First-principles data

We ran r2SCAN+rVV10 on GeP$_{2}$S$_{6}$ in R3 (at T = 600 K) and found that its frequency below which heat is carried in 100 nm grains (50%) is 60 cm-1 and its frequency below which heat is carried in 100 nm grains (90%) is 97 cm-1.